Computed values

TiAgF6 in P-1
functional: r²SCAN
formation energy per atom: -2.78 eV per atom

TaMnPd6 in P4/mmm, at 10 GPa
functional: HSE06
atomic volume: 14.4 Å³/atom

Na3Mn2BiO6 in C2, +2.25% isotropic strain within the (001) plane
functional: WC
remark: doubtful
reciprocal of the direction-averaged inverse hole effective mass: 1.877 mₑ

Sc2Ag in I4/mmm, at the lattice parameters of Sc2Zn
functional: AM05
electronic density of states near the Fermi level (within about 0.2 eV): 1.887 states/eV per atom
mean Fermi velocity ⟨vF⟩: 1.911 10⁵ m/s